At the DFT (PBEsol) level, the tetragonal Cu8Ge (110) surface (I4/mmm, No. 139) shows an E_surf of 1.59 J/m^2.
According to r2SCAN+rVV10, the (001) facet of tetragonal AgGaTe2 (silver gallium telluride) (P-4m2, No. 115) has an E_surf of 0.39 J/m^2.
At the r2SCAN meta-GGA level, the (10-1) surface of K4Be3O5 (C2/c) shows an E_surf of 0.44 J/m^2.
At the r2SCAN+rVV10 level, the triclinic Tl3GeTe3 (010) surface (P-1, No. 2) shows an E_surf of 0.32 J/m^2.
According to r2SCAN+rVV10, the tetragonal MgCdTe2 (102) surface (I-42d, No. 122) has an E_surf of 0.42 J/m^2.
According to r2SCAN meta-GGA, the orthorhombic Zr15TaO32 (013) surface (I222, No. 23) (remark: perhaps lowered by a distortion) has an E_surf of 1.39 J/m^2.
According to r2SCAN+U, the (100) surface of Mg4Mn5Te3O18 (C2/c) has an E_surf of 1.05 J/m^2.
At the r2SCAN meta-GGA level, the tetragonal TbNb2Al4 (301) surface (I4/mmm, No. 139) shows an E_surf of 1.86 J/m^2.
According to r2SCAN+U, the trigonal LaMnSbO6 (11-22) surface (P312, No. 149) has an E_surf of 1.22 J/m^2.
According to r2SCAN meta-GGA, the (103) surface of ThCu2Ge2 (I4/mmm) has an E_surf of 0.91 J/m^2.
At the r2SCAN+rVV10 level, the orthorhombic PaZr2 (001) surface (Cmcm, No. 63) shows an E_surf of 1.87 J/m^2.
According to DFT (PBEsol), the cubic Laves phase YIr2 (331) surface has an E_surf of 2.26 J/m^2.
According to r2SCAN+rVV10, the triclinic RhSb16Si16Te47 (001) surface (P1, No. 1) has an E_surf of 0.15 J/m^2.
According to r2SCAN meta-GGA, the hexagonal Th5Pb4 (11-22) surface (P63/mcm, No. 193) has an E_surf of 1.09 J/m^2.
At the r2SCAN meta-GGA level, the orthorhombic Zr6O (131) surface (P2221, No. 17) shows an E_surf of 1.78 J/m^2.
According to r2SCAN meta-GGA, the triclinic K3BiO4 (10-1) surface (P-1, No. 2) has an E_surf of 0.38 J/m^2.
At the r2SCAN+rVV10 level, the (10-1) surface of Ba2GeSe4 (P21/m) shows an E_surf of 0.35 J/m^2.
According to r2SCAN meta-GGA, the monoclinic Mg2IrGe2 (001) surface (C2/m, No. 12) has an E_surf of 0.90 J/m^2.
According to r2SCAN+rVV10, the monoclinic Cd2Si2AsP3 (101) surface (C2, No. 5) has an E_surf of 0.92 J/m^2.
According to r2SCAN+rVV10, the alpha-mercury (10-11) surface has an E_surf of 0.44 J/m^2.
According to DFT-LDA, the orthorhombic Ir2Si (210) surface (Pnma, No. 62) has an E_surf of 2.42 J/m^2.
According to r2SCAN meta-GGA, the orthorhombic CaLaGa3O7 (111) surface (Cmm2, No. 35) has an E_surf of 1.15 J/m^2.
At the r2SCAN meta-GGA level, the monoclinic LaMoN3 (110) surface (C2/c, No. 15) shows an E_surf of 0.84 J/m^2.
At the r2SCAN meta-GGA level, the (312) surface of Hf2Si (I4/mcm) shows an E_surf of 2.34 J/m^2.